DFT results

CuGeAsTe [Pca21, no. 29] by r2SCAN+rVV10 → E_f -0.06 eV/atom
PrY3S6 [P21/m] by r2SCAN+rVV10 → E_f -2.44 eV/atom
PrScO3 [Pnma] by r2SCAN+rVV10 → E_f -3.85 eV/atom
Pd5AuSn3 [P63/mcm] by r²SCAN → E_f -0.44 eV/atom
In2Si2O7 [C2/m, no. 12] by r2SCANh → E_f -2.53 eV/atom
Sr3ZnON2 [P4/mmm] by r²SCAN → E_f -1.36 eV/atom
Gd3As2Te [P-3m1] by r²SCAN → E_f -1.75 eV/atom
VMnP [Pnma, no. 62] by r²SCAN → E_f -0.75 eV/atom
BaIn2As2 [P63/mmc, no. 194] by r2SCAN+rVV10 → E_f -0.80 eV/atom
ternary skutterudite Ge3Ir2Se3 [R-3, no. 148] by r2SCAN+rVV10 → E_f -0.52 eV/atom
Sc2Ti2O7 [C2/m, no. 12] by HSE → E_f -3.46 eV/atom
LuHf4N5 [I4/m, no. 87] by r²SCAN → E_f -1.93 eV/atom
HfSi2O6 [C2/c, no. 15] by HSE → E_f -3.14 eV/atom
tetragonal BiOBr [P4/nmm, no. 129] by rev-vdW-DF2 → E_f -1.22 eV/atom; vs experiment: formation enthalpy = -297 kJ/mol
Cs2SmF5 [Pnma, no. 62] by r2SCAN+rVV10 → E_f -3.76 eV/atom
NiZnAl4 [I4/mcm] by r²SCAN → E_f -0.24 eV/atom
Au2InGa [Pmmn, no. 59] by r²SCAN → E_f -0.23 eV/atom
La2AuP2O [C2/m] by r2SCAN+rVV10 → E_f -1.97 eV/atom
MgTi3 [P63/mmc, no. 194] by GGA-PBEsol → E_f 0.17 eV/atom
CuGe12Si16P3 [P1, no. 1] by r²SCAN → E_f 0.02 eV/atom
Ni5SnAs2 [Immm] by r²SCAN → E_f -0.22 eV/atom
La2Pt2O7 [Fd-3m, no. 227] by r²SCAN → E_f -2.13 eV/atom
Y4Zr3O12 [P-1, no. 2] by HSE → E_f -3.70 eV/atom
YCuSb2 [P4/nmm, no. 129] by r²SCAN → E_f -0.70 eV/atom